DFT results

GdBi3O4Cl4 (Pmm2) | r2SCAN+rVV10 shifted to the HSE06 gap | refractive index for 589 nm light polarised parallel to the a-axis 2.37 | refractive index along the b axis at 589 nm 2.38 | index of refraction along c at a wavelength of 589 nm 2.24
C14H15NO3S (#4) | HSE06 | theoretical Eg^dir 3.96 eV | theoretical SOC-corrected band gap 3.95 eV
VRu2Zn intermetallic (#63) | r²SCAN | heat of formation -0.3 eV atom⁻¹
Mg8Mn (I4/mmm) | r²SCAN | local magnetic moment on Mn 4.29 μ_B
Ir5Sc2SiB2 (#127) | r²SCAN | reflectance at 450 nm 47 % | reflectance at 550 nm 49 % | reflectance at 633 nm 44 % | reflectance at 650 nm 43 %
ScMn2Al4 intermetallic (#139) | r²SCAN | Sc-site Vzz 1.05 ×10²¹ V/m² | quadrupole asymmetry parameter for scandium 0.07 | Sc quadrupolar coupling constant CQ (absolute value) 5.61 MHz | maximum scandium nuclear quadrupole resonance (NQR) frequency 1.20 MHz | Mn-site Vzz -7.02 ×10²¹ V/m² | quadrupole asymmetry parameter for manganese 0.04
Hf5CoAs3 (hafnium cobalt arsenide) (#62) | r²SCAN (remark: metallic, and in good metals electrons carry most of the heat) | K/μ 1.75 | P-wave velocity VP 4.70 km/s | speed of sound (transverse waves) 2.68 km/s | average sound speed v_avg 2.97 km/s | TD 336 K | κL,min 0.80 W/(m·K)
Cs3KAu6S5 (P31m) | r2SCAN+rVV10 | valence-band hole effective mass within the ab plane 3.1 m_0 | hole effective mass along the c axis 2.7 m_0